First-principles data

BaPd2O3 (#141), (001) surface, terminated by a half layer of Pd over BaO3
functional: r2SCAN
occupied surface-state level above the bulk VBM: 0.15 eV
E_CBM − E_SS (lowest unoccupied surface state): 0.83 eV
direction-averaged surface stress (tensile positive): 0.3 N/m

beta-Na2CuP2O7, (100) surface, terminated by Na over O
functional: r2SCAN
occupied surface-state level above the bulk VBM: 0.17 eV
direction-averaged surface stress (tensile positive): -0.8 N/m

Ba2Nb6O15(TeO3)2 (#12), (20-1) surface, terminated by a half layer of O over 3 O
functional: r2SCAN
occupied surface-state level above the bulk VBM: 0.12 eV
direction-averaged surface stress (tensile positive): 1.7 N/m

sodium aluminum hexahydride (Na3AlH6) (#14), (010) surface, terminated by H over H
functional: r2SCAN
occupied surface-state level above the bulk VBM: 0.32 eV
E_CBM − E_SS (lowest unoccupied surface state): 0.29 eV
direction-averaged surface stress (tensile positive): -0.1 N/m